According to mBEEF, cubic Laves phase LaAl$_{2}$ (Fd$\bar{3}$m, cubic) has an average volume per atom of 21.9 Å³/atom. According to PET-MAD-S 1.6 (machine-learned potential), wurtzite ZnPo (remark: without LO-TO splitting) has a highest optical phonon frequency at Γ of 162 cm-1. At the mBJ level, ordered Al$_{0.5}$Ga$_{0.5}$Se (Cm, monoclinic) shows an orientationally averaged effective hole mass (harmonic average) of 0.592 m0. According to DFT-r2SCAN, TaAu2Cu (P4/mmm) has an average volume per atom of 15.9 Å³/atom. According to r2SCAN+D3(BJ), C8H7SbO2 (P21) has an average volume per atom of 11.8 Å³/atom. According to DFT-PBEsol, Si$_{6}$S$_{5}$ (C2/m, monoclinic) has an average volume per atom of 20.2 Å³/atom. According to SevenNet-0 (machine-learned potential), Mg$_{3}$VIr$_{4}$ (R$\bar{3}$m, rhombohedral) has an elastic stiffness coefficient c$_{44}$ of 36.97 GPa, a Poisson's ratio (Hill) of 0.397, a v$_{L}$ (polycrystal) of 4.629 km s⁻¹, a v$_{t}$ (polycrystal) of 1.913 km s⁻¹ and a Debye temperature from elastic constants of 262.3 K. According to PET-MAD-S 1.6 (machine-learned potential), Y$_{2}$Pt$_{6}$B (Fm$\bar{3}$m, cubic) has an average volume per atom of 16.4 Å³/atom. At the DFT-r2SCAN level, Ti$_{6}$RuTeSe (P$\bar{6}$2c, hexagonal) shows a mass density of 6.466 g/cm^3, a ⟨d$_{NN}$⟩ of 2.637 Å, an a-axis length of 7.197 Å and a lattice parameter c of 6.811 Å. At the DFT-r2SCAN level, Hf$_{2}$Ni$_{4}$ZnAl (P$\bar{3}$m1, trigonal) shows a bulk modulus B$_{0}$ of 168 GPa. According to PET-OMAD-S (machine-learned potential), Hg2GeSe4 (I-42m) (remark: without LO-TO splitting) has a highest optical phonon frequency at Γ of 269 cm-1. At the r2SCAN+D3(BJ) level, CuSn$_{2}$O$_{3}$ (P4mm, tetragonal) (uniaxial ε_[110] = +1.5%, ε$_{⊥}$ = 0) shows a ⟨d$_{NN}$⟩ of 2.087 Å, a shortest Sn–X distance (X in the first shell) of 2.205 Å and a maximum first-shell bond length around tin of 2.245 Å. At the DFT-HSE06 level, TaIrNi2 (P4/mmm) shows a bulk modulus B$_{0}$ of 275 GPa. At the r2SCAN+D3(BJ) level, Zr2Pt3S3Se7 (P3m1) shows an a-axis length of 3.696 Å, a lattice parameter c of 27.73 Å, a mass density of 7.168 g/cm^3 and a ⟨d$_{NN}$⟩ of 2.537 Å. At the r2SCAN+rVV10 level, ordered Hf$_{0.5}$Zr$_{0.5}$Se$_{1.5}$Te$_{0.5}$ (Pm, monoclinic) shows an E$_{f}$ of -1.42 eV/atom. At the DFT-HSE06 level, SrSn$_{5}$Te$_{6}$ (C2/m, monoclinic) shows a theoretical lowest direct band-gap energy E$_{dir}$ of 0.744 eV and an orientationally averaged effective hole mass (harmonic average) of 0.119 m0.